Computed values

crystal, space group, system, functional, computed band gap [eV]
Na3Sr2CaSb2Bi (010) surface, #38, 7.0 Å thick, HSE06, 0.65